Calculated properties

GaAs(110) with Ga-OH and As-H surface groups, one on each top Ga and As atom, reaction O-H* + InMe3 → O-InMe2* + CH4 (first ligand exchange), 1.35 nm² cell; ωB97M-V//r2SCAN+rVV10 (remark: r2SCAN+rVV10 missed its lab check on barriers); activation barrier (from the adsorbed state): 0.89 eV; transition-state energy (relative to the separated reactants): -0.21 eV; reverse barrier (from the adsorbed products): 1.63 eV